Task: estimate the r²SCAN+rVV10 result for HfO2:Sr (Pca2₁, 6.25% cation-site substitution, 3.12% of O sites vacant for charge balance) ((001) layer under equibiaxial strain of -2%, one Hf30Sr2O62 special quasi-random cell, domain-wall-free switching with interchange of spacer and polar sublayers).
Answer: average volume per cation in the transition-state structure 32.76 Å³ and computed band gap (at the transition state) 4.4 eV

Task: estimate the r²SCAN+rVV10 result for NaCl-type GaN with 12.5% Li and 25% Ti substitution on the cation sublattice (zero stress, one Ga30Ti12Li6N48 special quasirandom structure (SQS)).
Answer: unit-cell volume per cation site 18.87 Å³

Q: What does r²SCAN+rVV10 give for Gd,F-codoped polar orthorhombic HfO2 (Pca2₁) with Gd on 6.25% of cation sites and F on 3.12% of anion sites (stress-free cell, one SQS of composition Hf30Gd2O62F2, uniform +P to -P reversal, polar ↔ spacer layers) (remark: another path to the same state is lower; 4f levels left out)?
A: The average volume per cation in the transition-state structure is 35.65 Å³ and the computed band gap (at the transition state) is 5.5 eV.

Q: What does r²SCAN+rVV10 give for HfO2:Ca (Pca2₁, 6.25% cation-site substitution, 3.12% of O sites vacant for charge balance) ((111) layer under equibiaxial strain of 0%, one Hf30Ca2O62 special quasi-random cell, domain-wall-free switching with interchange of spacer and polar sublayers)?
A: The average volume per cation in the transition-state structure is 33.39 Å³ and the computed band gap (at the transition state) is 4.3 eV.

Q: What does r²SCAN+rVV10 give for Mg/Si co-substituted wurtzite GaN with cation-site fractions of 8.33% Mg and 8.33% Si ((0001) thin film, in-plane biaxial strain +2%, one Ga40Mg4Si4N48 quasirandom supercell, homogeneous ferroelectric switching along the path through the planar h-BN-like configuration)?
A: The average volume per cation in the transition-state structure is 21.62 Å³, the c/a ratio at the transition state is 1.478 and the computed band gap (at the transition state) is 2.1 eV.

Task: estimate the r²SCAN+rVV10 result for antipolar Hf0.5Zr0.5O2 (orthorhombic, Pbca, No. 61) with site occupancies of 3.12% La (cation) and 1.56% F (anion) (zero stress, one Zr16Hf15LaO63F special quasirandom structure (SQS)).
Answer: unit-cell volume per cation site 33.68 Å³

Task: estimate the r²SCAN+rVV10 result for antipolar orthorhombic (Pbca) ZrO2 with Al on 6.25% of the cation sites and compensating vacancies on 1.56% of the O sites, with the dopants filling adjacent cation planes in turn, normal to the polar phase's b axis (stress-free, Zr30Al2O63 cell).
Answer: unit-cell volume per cation site 33.29 Å³

Task: estimate the r²SCAN+rVV10 result for antipolar o-Hf0.5Zr0.5O2 (Pbca) with 3.12% Ba cation substitution compensated by 1.56% vacancies on the O sublattice (εxx = εyy = 0% referred to the polar phase's (001) plane, this phase's own lowest-energy orientation, one SQS realization, Zr16Hf15BaO63).
Answer: unit-cell volume per cation site 33.81 Å³ and mean biaxial stress (tension positive) 1.5 GPa

Task: estimate the r²SCAN+rVV10 result for NaCl-type Al0.75Sc0.25N with 4.17% Mg and 4.17% Hf substitution on the cation sublattice (zero stress, one Al32Sc12Hf2Mg2N48 special quasirandom structure (SQS)).
Answer: unit-cell volume per cation site 18.63 Å³

Q: What does r²SCAN+rVV10 give for ZrO2, polar orthorhombic Pca21 structure, O sublattice 1.56% vacant with no charge compensation ((111) orientation, 0% equibiaxial strain, Zr32O63 simulation cell, homogeneous P reversal via polar/spacer layer role exchange)?
A: The average volume per cation in the transition-state structure is 33.91 Å³ and the computed band gap (at the transition state) is 1.6 eV.

Q: What does r²SCAN+rVV10 give for Zn/Mo co-substituted Pca2₁ ZrO2 (Zn on 6.25% of cation sites, Mo on 6.25% of cation sites) (fully relaxed, one Zr28Zn2Mo2O64 SQS, uniform switching through the tetragonal P4_2/nmc structure) (remark: the tetragonal structure is distorted)?
A: The average volume per cation in the transition-state structure is 33.96 Å³ and the computed band gap (at the transition state) is 2.4 eV.

Q: What does r²SCAN+rVV10 give for Hf0.5Zr0.5O2:Al (Pca2₁, 6.25% cation-site substitution, 1.56% of O sites vacant for charge balance) ((001) layer under equibiaxial strain of +1%, one Hf15Zr15Al2O63 special quasi-random cell, domain-wall-free switching with interchange of spacer and polar sublayers)?
A: The average volume per cation in the transition-state structure is 33.88 Å³ and the computed band gap (at the transition state) is 4.0 eV.